Within LDA, KNaCdS$_{2}$ [I-4m2] is found to have a conduction-band effective mass of 0.21 m0.

Within r2SCAN, Ga4P3As [P3m1] (+0.5% biaxial strain in the (11-20) plane) is found to have an out-of-plane strain ε$_{⊥}$ for the (11-20) orientation of -0.250 %.